Calculated properties

When Sb substituting for Te (next to 3 W) in WMoSe2Te2 (Pmm2) (1 in 8) is calculated with r²SCAN+rVV10, the substitutional energy is 1.37 eV.
When Fe$_\text{Cu}$ in Nb$_4$Cu$_3$ (Cmmm) (substitution level 1/12) is calculated with SevenNet-0 (machine-learned potential), the substitutional energy is 0.11 eV.
When Na$_\text{Al}$ (6-fold site) in Pt$_2$Al$_3$ (P$\bar{3}$m1) (substitution level 1/18) is calculated with r²SCAN-L (remark: doubtful: it includes the strain energy of another functional's geometry), the substitutional energy is 1.72 eV.
We ran SOGGA on Lu substituting for Sc in ScCu6Si2 (P4/mmm) (1 in 4) (remark: doubtful: it includes the strain energy of another functional's geometry) and found that its substitutional energy is -0.14 eV.